Calculated properties

- a single Mg adatom on bare MgO(100): transition-state theory on rev-vdW-DF2 with r2SCAN+rVV10's prefactor (remark: the same calculation in r2SCAN+rVV10 missed its lab check on barriers; only a scale, as the barrier is under 3 kT) hopping rate per path in the easiest direction at 400 °C 1.5e+12 s⁻¹
- gaseous Ru(chd)(CO)3, name: tricarbonyl(1,3-cyclohexadiene)ruthenium: PBE0-D3(BJ)//ωB97X-D3(BJ) (remark: not checked against measurements) ionisation energy (vertical) 8.11 eV, first adiabatic ionization energy 7.46 eV, EA_ad (rearranged anion structure) 0.54 eV, vertical detachment energy (VDE) of the structurally rearranged anion 2.20 eV
- ferroelectric orthorhombic (Pca2_1) Hf₀.₅Zr₀.₅O₂ with 1.56% uncompensated oxygen vacancies (per O site), clamped to the polar phase's (001) plane at -2% biaxial strain, in its own lowest orientation, one quasi-random Hf16Zr16O63 cell: HSE06 on r2SCAN+rVV10 geometries (remark: not checked against measurements) shift of the highest occupied level from its position in the polar Pca2_1 film, using anion alignment 0.02 eV, anion-aligned conduction band edge, with the polar Pca21 film's conduction band edge as zero -0.08 eV
- added oxygen atom in amorphous Ta₂N, in one cell, at the highest saddle of the easiest endless path, with nearby atoms Ta 1.95, Ta 2.00, Ta 2.00 Å away, without zero-point energy: r²SCAN (remark: not checked against measurements; for H in metallic glasses such barriers are mostly above the measured ones; a learned potential made the glass) permeability activation energy E_Φ per atom referenced to ³O₂(g) -2.14 eV